formula	theory	work per unit area to separate the interface into two free surfaces [J/m²]	shortest interatomic distance across the interface [Å]	interface dipole barrier [eV]
CdBr2 (0001) (P63mc) [4H polytype]/GaAs (111)A (F-43m), fit 2	r2SCAN+rVV10	0.276	3.25	-0.353